Simulation summary

## Cr8Hf7VF48 in I4/mmm
r²SCAN+U results
atomic volume: 16.8 Å³ per atom

## ordered Mg₀.₅Hg₀.₅Se in P-4m2
r²SCAN+rVV10 results
atomic volume: 27.4 Å³ per atom

## Sc6AuZn5 in Cmmm
DFT (r2SCAN) results
atomic volume: 18.6 Å³ per atom

## Bi₂₃GaGe₂O₄₀ in P1
r²SCANh results
atomic volume: 16.0 Å³ per atom

## CuPtSbS3 in P212121
hybrid DFT (HSE06) results
atomic volume: 20.3 Å³ per atom

## MgN₂₇Sc₁₈Y₈ in P-3m1
r²SCANh results
atomic volume: 12.3 Å³ per atom

## AlGe₂Pr in P-3m1
DFT (r2SCAN) results
atomic volume: 22.5 Å³ per atom

## BaI₇Na₅ in Cmcm
r²SCAN+rVV10 results
atomic volume: 35.4 Å³ per atom